First-principles data

scheelite hafnium germanate, point defect Ge_{Hf}[0], periodic cell with 24 atoms
functional: PBE0@PBE
calculated widest gap near the Fermi level: 4.065 eV
calculated gap between filled and empty levels: 4.065 eV

PtPdSi2 (100) (space group Pmn2_1, No. 31), 5.4 Å thick film
functional: PBE
work function: 4.7 eV

IrZr2 (101) (space group I4/mcm, No. 140), 8.5 Å thick film
functional: r2SCAN
density of states within about 0.2 eV of the Fermi level: 0.973 states/eV per atom

PtRuO4 (space group Cmmm, No. 65), point defect Va_{O}[0] (next to 1 Pt and 2 Ru), periodic cell with 24 atoms
functional: PBE
density of states within about 0.4 eV of the Fermi level: 0.519 states/eV per atom

tetragonal tungsten disilicide, vanadium at the W position, doped with 11.1% vanadium
functional: LDA
density of states within about 0.4 eV of the Fermi level: 0.184 states/eV per atom

boron nitride (BN) (space group P-6m2, No. 187), atomically thin sheet, 1L nanosheet
functional: rev-vdW-DF2
electron affinity: 1.7 eV
observed: BN (cubic, F-43m): electron affinity = -0.3 eV

rock-salt potassium chloride (001), 15.6 Å thick film
functional: r2SCAN
remark: doubtful: it includes the strain energy of another functional's geometry
surface energy: 0.1 J/m²
observed: surface energy = 0.11 J/m² ((001) face, extrapolated to 0 K, cleavage or contact angle)

AlCuCo (space group F-43m, No. 216)
functional: PBEsol
formation energy: 0.2 eV per atom

ordered ZnS0.25Se0.5Te0.25 (11-20) (space group P3m1, No. 156), 8.2 Å thick film
functional: PBE
surface energy: 0.2 J/m²

magnesium phosphide (Mg3P2) (space group P-3m1, No. 164), point defect O_{i}[0], 30-atom cell, Mg-rich growth conditions
functional: SevenNet-l3i5 (machine-learned potential)
formation energy: -2.4 eV

ordered PbSi1.5Ge2.5 (space group Imm2, No. 44)
functional: LAK
formation energy: 0.2 eV per atom

ordered Pt2Ge1.5Si1.5 (space group P-6m2, No. 187), point defect Pt_{i}[0], periodic cell with 30 atoms
functional: PBE
density of states within about 0.4 eV of the Fermi level: 0.339 states/eV per atom

TiMg2GeO6 (space group R3, No. 146)
functional: rigid-ion Morse (force field)
bulk modulus: 175 GPa

Mo (space group Im-3m), V substituting for Mo, 1 in 32
functional: PBE
substitution energy: -0.5 eV

Ta2BP (space group R-3m, No. 166), point defect C_{i}[0], periodic cell with 28 atoms
functional: r2SCAN
largest shift of a host atom: 0.718 Å

RbCsFCl (110) (space group P4mm, No. 99), 9.5 Å thick film
functional: SevenNet-l3i5+D3(BJ) (machine-learned potential)
surface energy: 0.2 J/m²